Simulation summary

Crystal, Space group, System, Theory, Calculated lowest direct bandgap [eV]
C4H12Si, Pnma, at 6 GPa, rVV10, 6.379